crystal	system	theory	remark	result
amorphous HfO2 with 6.7 OH/nm²	reaction O-H* + CoCp(CO)2 → O-Co(CO)2* + CpH (CoCp(CO)2 = dicarbonyl(cyclopentadienyl)cobalt), slab cell with a surface area of 1.19 nm²	HSE06-D3(BJ)//r2SCAN+rVV10	r2SCAN+rVV10 missed its lab check on barriers; one patch of a glass that a learned potential made; other bonds change too; the saddle may be that of another motion	activation barrier (from the adsorbed state) 2.11 eV; transition-state energy (relative to the separated reactants) 1.00 eV
W (110), bare	reaction C9H13O3Si* + H2O → SiPh(OMe)3 + OH* at a full inhibitor layer of trimethoxy(phenyl)silane (bound by SiPh(OMe)3 → SiC9H13O3* + ½ H2; 1.3 per nm²), slab cell with a surface area of 1.48 nm²	r2SCAN+rVV10	crowded by its periodic images; some of the layer's molecules broke further as it was packed	Bader charge of the reacting H atom at the transition state 0.51 e
pristine (100) surface of TiN	bis(ethylcyclopentadienyl)ruthenium adsorbed on a full inhibitor layer of octylphosphonic acid (bound by OctPO3H2 → PC8H18O3* + ½ H2; 5.0 per nm²), slab cell with a surface area of 1.78 nm²	rev-vdW-DF2//r2SCAN+rVV10	not checked against measurements; its electronic state is in doubt	molecular adsorption energy (negative if bound) -0.44 eV
amorphous SiO2 with 4.1 OH per nm²	reaction AlH3(NMe3) → AlH3* + NMe3 (AlH3(NMe3) = trihydrido(trimethylamine)aluminium), 1.45 nm² cell, gas at 10 Pa	transition-state theory on r2SCAN+rVV10	this method missed its lab check on sticking probabilities; one patch of a glass that a learned potential made; the saddle may be that of another motion; the slab has a lower form	log10 of the net rate per site in s⁻¹, ignoring competing reactions (150 °C) 0.8; log10 of the net rate per site in s⁻¹, ignoring competing reactions (250 °C) 1.6; log10 of the net rate per site in s⁻¹, ignoring competing reactions (350 °C) 1.7; log10 of the net rate per site in s⁻¹, ignoring competing reactions (450 °C) 1.7